Calculated properties

## an O vacancy in amorphous In-Ga oxide (In:Ga = 1:5)
HISS results
remark: a learned potential made the glass; not checked against measurements
standard deviation across samples of the thermodynamic (+2/0) transition level, each charge state at its most stable site: 0.15 eV

## O-vacancy defect in low-density a-InGaZnO4 (5.24 g cm⁻³)
DD-PBE0 results
remark: a learned potential made the glass; not checked against measurements
standard deviation across samples of the thermodynamic (+2/0) transition level, each charge state at its most stable site: 0.17 eV

## V_O in amorphous In-Ga-Zn-O (In:Ga:Zn = 10:1:1 at. ratio)
HSE06 results
remark: a learned potential made the glass; not checked against measurements; the RPA puts such levels lower in energy; some of its traps are shallow in r2SCAN, and may ionise in a larger cell
standard deviation across samples of the thermodynamic (+2/0) transition level, each charge state at its most stable site: 0.15 eV

## a-In-Ga-Zn-O (In:Ga:Zn = 1:1:4) containing an H_i defect
DD-PBE0 results
remark: a learned potential made the glass; not checked against measurements
standard deviation across samples of the (+1/-1) charge transition level, using the most stable site for each charge state (hydride only for charge -1): 0.16 eV

## a-In-Ga-Zn-O (In:Ga:Zn = 4:2:3) containing an H_i defect
HISS results
remark: a learned potential made the glass; not checked against measurements
standard deviation across samples of the (+1/-1) charge transition level, using the most stable site for each charge state (hydride only for charge -1): 0.21 eV

## interstitial hydrogen in amorphous indium gallium oxide (In:Ga = 1:2)
DD-PBE0 results
remark: a learned potential made the glass; not checked against measurements
standard deviation across samples of the (+1/-1) charge transition level, using the most stable site for each charge state (hydride only for charge -1): 0.09 eV
standard deviation across samples of the thermodynamic (+1/-1) transition level, each charge state at its most stable site: 0.11 eV

## interstitial hydrogen in amorphous indium gallium oxide (In:Ga = 2:1)
HSE06 results
remark: a learned potential made the glass; not checked against measurements; the RPA puts such levels lower in energy; some of its traps are shallow in r2SCAN, and may ionise in a larger cell
standard deviation across samples of the thermodynamic (+1/-1) transition level, each charge state at its most stable site: 0.15 eV

## interstitial H in amorphous In-Zn oxide (In:Zn = 1:5)
HISS results
remark: a learned potential made the glass; not checked against measurements
standard deviation across samples of the (+1/-1) charge transition level, using the most stable site for each charge state (hydride only for charge -1): 0.23 eV